First-principles data

We ran DD-r2SCAN on interstitial Ni in α-Al2O3 (R-3c) (net spin 2 μB at charge +2 and 1 μB at charge +1) and found that its generalized coordinate change ΔQ, charge states +2/+1 is 1.35 amu^½ Å and its peak atomic displacement for the +2/+1 charge-state pair is 0.12 Å.
We ran HSE06 on interstitial H near the interface of orthorhombic Hf0.5Zr0.5O2(100) on amorphous SiO2 (2.3 Å into the orthorhombic Hf0.5Zr0.5O2 from interface 1, bonded to 1 O at charge +1, bonded to 1 Si at charge -1) (remark: one site in one model; its depth differs with its charge; this method missed its lab check; includes rebonding) and found that its offset ΔQ of the potential energy minima in the configuration coordinate diagram, +1/-1 is 8.7 amu^½ Å.
When Ni_i in monoclinic hafnium dioxide (No. 14) (spin-polarized, total moment 0 μB at charge state +2 and 1 μB at charge state +1) is calculated with r²SCAN, the generalized coordinate change ΔQ, charge states +2/+1 is 2.06 amu^½ Å and the peak atomic displacement for the +2/+1 charge-state pair is 0.13 Å.
We ran HSE06 on interstitial H near the interface of amorphous Al2O3 on ZnO(11-20) (depth 2.3 Å in ZnO from interface 1, O-bonded (1) at charge +1, Zn-bonded (2) at charge -1) (remark: one site in one model; one charge is only metastable; this method missed its lab check; includes rebonding) and found that its offset ΔQ of the potential energy minima in the configuration coordinate diagram, +1/-1 is 10.0 amu^½ Å.